Calculated properties

RuPtAl2 (P21); r²SCAN; magnetic moment 0.00 μ_B/atom
tetragonal NdDyBiO₄Cl (P4mm), carriers: electrons, per-atom: 0.02; r²SCAN; r2SCAN superconducting T_c for n-type doping of 0.02 electrons/atom 0.0 K; r2SCAN superconducting transition temperature from anisotropic theory with 0.02 added electrons per atom 0.0 K; e-ph coupling parameter for 0.02 excess electrons per atom using the r²SCAN functional 0.23; logarithmic average phonon frequency ω_log at a doping of 0.02 electrons per atom in r2SCAN 27.7 meV
monoclinic GdLu₃O₆ (Pm); r²SCAN (remark: the magnetic order is undecided); magnetic moment 0.23 μ_B/atom
monoclinic Rb₂NaBiF₆ (C2/m); r²SCAN; magnetic moment 0.00 μ_B/atom
rhombohedral MgBe₅N₄ (R3m); r²SCAN; shear modulus μ 139 GPa; Young's modulus E 340 GPa
tetragonal Ga₂SnTe₄ (I4); r²SCAN+rVV10; magnetic moment 0.00 μ_B/atom
rhombohedral zirconium pyrovanadate (R3̄); DD-RSH-CAM with spin-orbit coupling; calculated lowest direct band-to-band transition energy minus band gap in DD-RSH-CAM 0.00 eV
orthorhombic In₄S₃ (Pnnm); HSE06; calculated bandgap 1.03 eV